First-principles data

* Si substituting for Co at the Σ9 (221)[1-10] symmetric tilt grain boundary in fluorite CoSi2, 0.79 solute atoms per nm²: PBEsol (remark: not checked against measurements) segregation energy from the same sort of site in bulk CoSi₂ (negative if bound) at the most stable site -0.31 eV